Q: What does DFT (PBEsol) give for PdCrO4 (Cmmm, no. 65) (parallel spins)?
A: The electronic DOS in a window of about ±0.4 eV centered on the Fermi energy is 0.442 states/eV per atom, the spin polarization near the Fermi level is 30.03 % and the maximum site-projected spin moment is 1.477 μ_B.

Q: What does PBEsol+U give for ZnCuAl4O8 (F-43m, no. 216) (at 4 gigapascals)?
A: The electronic DOS in a window of about ±0.4 eV centered on the Fermi energy is 0.207 states/eV per atom, the spin polarization near the Fermi level is -95.56 % and the maximum site-projected spin moment is 0.550 μ_B.